monoclinic zirconium(IV) oxide, Cr<sub>Zr</sub> center, charge +2, atom: O with 1 Cr at 1.74 Å and 3 Zr at 2.39 to 2.86 Å, 1.7 Å from the defect by r²SCAN (remark: metastable, as the same atoms form a lower defect; the ground state's spin is unsure) → ground-state partial charge on oxygen from Bader analysis -0.99 e, shift in the QTAIM atomic charge of O from its value in the defect-free crystal 0.37 e
cubic yttrium sesquioxide (Ia-3, cubic), F<sub>O</sub>–Ge<sub>Y</sub> center, charge +2, on the Y site with 6 O at 2.25 to 2.33 Å by r²SCAN → Bader partial charge q on one oxygen atom lying 3.6 Å from the defect center -1.47 e, Bader partial charge q on one oxygen atom lying 4.1 Å from the defect center -1.45 e, Bader partial charge q on one yttrium atom lying 4.1 Å from the defect center 2.20 e, Bader partial charge q on one oxygen atom lying 4.3 Å from the defect center -1.46 e, Bader partial charge q on one oxygen atom lying 4.4 Å from the defect center -1.46 e, Bader partial charge q on one yttrium atom lying 4.8 Å from the defect center 2.20 e